Computed values

| crystal | case | method | remark | result |
|---|---|---|---|---|
| CHNH2(ads) on RhAl(110) with Al/Rh termination | - | rev-vdW-DF2 | this method missed its lab check | formation energy (against CH4(g), NH3(g) and H2(g)) 1.17 eV |
| SiCl3/t-MoSi2(112) (Si-terminated) | - | RPBE//rev-vdW-DF2 | the same calculation in rev-vdW-DF2 missed its lab check; some starts fell apart, so it may be short-lived | formation energy (against HCl(g), SiH4(g) and H2(g)) -2.63 eV |
| CH3CH(C)CH3(ads) on NiAl(110) with Al/Ni termination | - | optB88-vdW//rev-vdW-DF2 | the same calculation in rev-vdW-DF2 missed its lab check | formation energy (against CH4(g) and H2(g)) 3.11 eV |
| Co(CH3C(O)CHC(CH2)O)(acac) adsorbed on Co(0001) | acac: acetylacetonate | r²SCAN+rVV10//rev-vdW-DF2 | the same calculation in rev-vdW-DF2 missed its lab check; its magnetic state may differ from rev-vdW-DF2's | formation energy (against Co(s), CH4(g), H2O(g) and H2(g)) 10.02 eV |
| COH adsorbed on Si-terminated NiSi2(111) | - | optB88-vdW//rev-vdW-DF2 | the same calculation in rev-vdW-DF2 missed its lab check | formation energy (against CH4(g), H2O(g) and H2(g)) 2.78 eV |
| ring-C5 adsorbed on Ir(211) | ring-C5: a ring of bare carbon atoms | r²SCAN+rVV10//rev-vdW-DF2 | the same calculation in rev-vdW-DF2 missed its lab check | formation energy (against CH4(g) and H2(g)) 9.76 eV |
| one absorbed water molecule (undissociated or split into a hydroxyl pair) in amorphous InGaZnO4 prepared at a cooling rate of 3 K/ps | at a site beside a void where it rests at charge 0 as two hydroxyls, with O bonded to In at 2.20 Å, In at 2.29 Å, In at 2.44 Å, and O bonded to Ga at 1.91 Å, Zn at 1.98 Å, Fermi level at the conduction band minimum, against water vapour | HISS | a learned potential made the glass; not checked against measurements, and a related check on crystals missed; without dispersion; one site in one model | formation energy (charge 0) -1.21 eV |
| CH2N_ads on rhodium (111) | - | RPBE//rev-vdW-DF2 | the same calculation in rev-vdW-DF2 missed its lab check | formation energy (against CH4(g), NH3(g) and H2(g)) 1.88 eV |
| CH2CHCHNC adsorbed on Ni-terminated δ-Ni2Si(100) (axes b < a < c) | - | optB88-vdW//rev-vdW-DF2 | the same calculation in rev-vdW-DF2 missed its lab check | formation energy (against CH4(g), NH3(g) and H2(g)) 4.78 eV |
| CH2N_ads on copper (111) | - | r²SCAN+rVV10//rev-vdW-DF2 | the same calculation in rev-vdW-DF2 missed its lab check | formation energy (against CH4(g), NH3(g) and H2(g)) 2.11 eV |
| Ru(Me-amd)2(CO) adsorbed on Ru(0001) | Me-amd: N,N'-dimethylacetamidinate | RPBE//rev-vdW-DF2 | the same calculation in rev-vdW-DF2 missed its lab check | formation energy (against Ru(s), CH4(g), NH3(g), H2O(g) and H2(g)) 13.10 eV |
| Si vacancy near the interface of SiO2 on the (0001) and (000-1) faces of 4H-SiC | 0.7 Å into the 4H-SiC from interface 1, the Si face, (0001), of 4H-SiC against SiO2, at a site bonded to 3 C + 1 O, Fermi level at the VBM of 4H-SiC, against Si | r²SCAN | one site in one model; not converged with the cell's size; not checked against measurements | formation energy (charge -2) 10.44 eV; formation energy (charge -3) 12.89 eV; formation energy (charge -4) 15.94 eV |
| V_O defect in the interface region of a-SiO2 on a-InGaZnO4 | d = 5.6 Å from interface 2 into a-SiO2, local coordination 2 × Si, E_F = E_V (a-InGaZnO4), μ ref. O2 molecule | HSE06 | one site in one model; not converged with the cell's size; not checked against measurements | formation energy (charge +2) 0.14 eV |
| OH adsorbed on Mo(110) precovered with 5.3 Cl per nm² | 1.12 nm² cell | rev-vdW-DF2 | this method missed its lab check on clean surfaces | formation energy (against H2O(g) and H2(g)) -1.09 eV; change in adsorption energy from the clean surface (positive if weaker) 0.33 eV |
| CHC adsorbed on Si-terminated PtSi(011) (axes b < a < c) | - | RPBE//rev-vdW-DF2 | the same calculation in rev-vdW-DF2 missed its lab check | formation energy (against CH4(g) and H2(g)) 3.81 eV |
| N_O in amorphous In-Ga-Zn-O (In:Ga:Zn = 1:1:2) | at an O site originally bonded to In at 2.04 Å, Zn at 2.07 Å, Zn at 2.10 Å, In at 2.17 Å, Fermi level at the conduction band minimum, against ½N2 and ½O2 | HSE06 (relaxed in HSE06) | a learned potential made the glass; not checked against measurements, and a related check on crystals missed; one site in one model | formation energy (charge +1) 5.23 eV; formation energy (charge 0) 4.60 eV; formation energy (charge -1) 3.56 eV |
| a Ge vacancy near the interface of pseudomorphic Si0.5Ge0.5 on Si(001) | 2.1 Å into the Si0.5Ge0.5 from interface 1, at a site bonded to 2 Ge + 2 Si, Fermi level at the VBM of Si0.5Ge0.5, against Ge | HSE06 | one site in one model; not checked against measurements | formation energy (charge 0) 3.22 eV; formation energy (charge -1) 3.52 eV; formation energy (charge -2) 3.97 eV |
| AlH(N(CH3)2) on Al3Ti(110), Al termination | - | rev-vdW-DF2 | this method missed its lab check | formation energy (against Al(s), CH4(g), NH3(g) and H2(g)) 0.31 eV |
| O_i in amorphous Ga2O3 | site that forms a peroxide in charge state 0, with O–Ga bond lengths of 1.88 and 2.08 Å for one O and 1.88 and 2.01 Å for the other, E_F at the CBM, referenced to ½O2 | HSE06 (relaxed in HSE06) | a learned potential made the glass; not checked against measurements, and a related check on crystals missed; one site in one model | formation energy (charge 0) 1.14 eV; formation energy (charge -2) -2.71 eV |
| interstitial F in amorphous In-Ga-Zn oxide (In:Ga:Zn = 2:3:1) | mean over sites, Fermi level at the conduction band minimum, against ½F2 | DD-PBE0 | a learned potential made the glass; not checked against measurements | formation energy (charge -1) -3.64 eV |
| adsorbed NH2 on Ni–Si-terminated NiSi(010) (lattice constants ordered b < a < c) | - | RPBE//rev-vdW-DF2 | the same calculation in rev-vdW-DF2 missed its lab check | formation energy (against NH3(g) and H2(g)) -0.49 eV |
| an N vacancy near the interface of Al2O3 on GaN(0001) | 1.5 Å into the GaN from interface 1, the Ga face, (0001), of GaN against Al2O3, at a site bonded to 4 Ga, Fermi level at the VBM of GaN, against N2 molecules | HISS | one site in one model; the defect moves or rebonds away from this site; includes a wider rearrangement of the stack; not checked against measurements | formation energy (charge +2) -1.26 eV; formation energy (charge +1) -0.03 eV |
| SiH2Cl/C54-TiSi2(131) (Si/Ti-terminated, axis convention a < b < c) | - | optB88-vdW//rev-vdW-DF2 | the same calculation in rev-vdW-DF2 missed its lab check | formation energy (against SiH4(g), HCl(g) and H2(g)) -2.28 eV |
| Al(CH3CH(CH2)CH3)Cp adsorbed on Al-terminated θ-CuAl2(001) | - | rev-vdW-DF2 | this method missed its lab check; a bond is so stretched that an adsorbate may be little more than its pieces | formation energy (against Al(s), CH4(g) and H2(g)) 7.39 eV |
| SiCl2I adsorbed at the Ru/Si-terminated (110) face of CsCl-type RuSi | - | optB88-vdW//rev-vdW-DF2 | the same calculation in rev-vdW-DF2 missed its lab check | formation energy (against HCl(g), SiH4(g), HI(g) and H2(g)) -4.22 eV |
| Nb(cyclo[CCHCHCHCH]) adsorbed on Si-terminated NbSi2(10-12) | - | RPBE//rev-vdW-DF2 | the same calculation in rev-vdW-DF2 missed its lab check | formation energy (against Nb(s), CH4(g) and H2(g)) 5.05 eV |
| absorbed moisture (a single H2O, molecular or as two -OH groups) in amorphous indium-gallium-zinc oxide with a metal atom ratio of 2:1:2 | at a site beside a void where it rests at charge 0 as two hydroxyls, with O bonded to Ga at 2.10 Å, Zn at 2.19 Å, In at 2.28 Å, and O bonded to Ga at 1.92 Å, Zn at 2.20 Å, In at 2.22 Å, Fermi level at the conduction band minimum, against water vapour | r²SCAN | a learned potential made the glass; not checked against measurements, and a related check on crystals missed; without dispersion; one site in one model | formation energy (charge 0) -0.75 eV |
| CH3C adsorbed on the Si-terminated CoSi2(111) surface | - | optB88-vdW//rev-vdW-DF2 | the same calculation in rev-vdW-DF2 missed its lab check | formation energy (against CH4(g) and H2(g)) 2.40 eV |
| Hf(HBr)(NH)Br(ads) on HfN(100) with Hf/N termination | - | optB88-vdW//rev-vdW-DF2 | the same calculation in rev-vdW-DF2 missed its lab check; the program warned about an electronic state | formation energy (against Hf(s), HBr(g), NH3(g) and H2(g)) -4.08 eV |
| F_O defect in a-In-Ga-O (In/Ga = 1/2) | O site, pre-defect bonds to Ga of 1.86/1.87/2.06 Å, E_F = E_C, vs. ½F2 and ½O2 | HSE06 | a learned potential made the glass; not checked against measurements; one site in one model | formation energy (charge +1) -0.71 eV |
| Ti(CH3)(NH3)Cl3 adsorbed on N/Ti-terminated TiN(100) | - | rev-vdW-DF2 | this method missed its lab check | formation energy (against Ti(s), CH4(g), HCl(g), NH3(g) and H2(g)) -7.23 eV |
| CH3CH2CH adsorbed on Si-terminated IrSi(011) (axes b < a < c) | - | RPBE//rev-vdW-DF2 | the same calculation in rev-vdW-DF2 missed its lab check | formation energy (against CH4(g) and H2(g)) 2.81 eV |